First-principles data

Task: estimate the DFT-PBEsol result for +0.6%-strained In2PSb.
Answer: energy above the binaries 49.7 meV per atom

Q: What does DFT-PBEsol give for 10 µm of 2H-Al3GaN4, doped to 2.9e16 cm⁻³?
A: The energy above the binaries is 4.5 meV per atom.

Q: What does DFT-PBEsol give for 0.5 µm of AlGaAs2, doped to 1e15 cm⁻³?
A: The energy above the binaries is 4.4 meV per atom.

Q: What does DFT-PBEsol give for a 20 µm thick 3C-C layer with a doping concentration of 2 × 10¹⁵ cm⁻³?
A: The energy above the binaries is 0.0 meV per atom.

Q: What does DFT-PBEsol give for AlInAsSb as modeled?
A: The energy above the binaries is 86.3 meV per atom.

Task: estimate the DFT-PBEsol result for 10 µm of 2H-AlGa3N4, doped to 2e15 cm⁻³.
Answer: energy above the binaries 4.1 meV per atom

Q: What does DFT-PBEsol give for 8 µm of 2H-SiC, doped to 3e16 cm⁻³?
A: The energy above the binaries is 0.6 meV per atom.

Q: What does DFT-PBEsol give for 1e15 cm⁻³ doped Al3GaAs4 of thickness 1.65 µm?
A: The energy above the binaries is 3.2 meV per atom.

Q: What does DFT-PBEsol give for a 10 µm thick 4H-BN layer with a doping concentration of 5 × 10¹⁶ cm⁻³?
A: The energy above the binaries is 6.9 meV per atom.

Q: What does DFT-PBEsol give for 10 µm of 2H-AlN, doped to 2e16 cm⁻³?
A: The energy above the binaries is 0.0 meV per atom.

Task: estimate the DFT-PBEsol result for Ga3InSb4.
Answer: energy above the binaries 13.3 meV per atom

Q: What does DFT-PBEsol give for +0.1%-strained Ga2In2As3P?
A: The energy above the binaries is 36.4 meV per atom.

Task: estimate the DFT-PBEsol result for 1e15 cm⁻³ doped Al2AsP of thickness 1 µm.
Answer: energy above the binaries 6.9 meV per atom

Q: What does DFT-PBEsol give for a 22-µm-thick zinc-blende GaN drift layer with a doping concentration of 2×10¹⁵ cm⁻³?
A: The energy above the binaries is 6.5 meV per atom.

Task: estimate the DFT-PBEsol result for InAs at −1.5% strain.
Answer: energy above the binaries 0.0 meV per atom

Q: What does DFT-PBEsol give for a 20-µm-thick zinc-blende AlN drift layer with a doping concentration of 5×10¹⁵ cm⁻³?
A: The energy above the binaries is 22.7 meV per atom.